Compound & Symmetry & System & Functional & Share of the heat-carrying phonons' scattering that is by four-phonon collisions at 300 K by the Boltzmann equation in r2SCAN [%] & Free path beyond which half of the heat is carried at 300 K by the Boltzmann equation in r2SCAN [nm] \\
\hline
MnAlAsSe & Pmm2, No. 25 & temperature: 300 & r²SCAN & 20.5 & 75.7 \\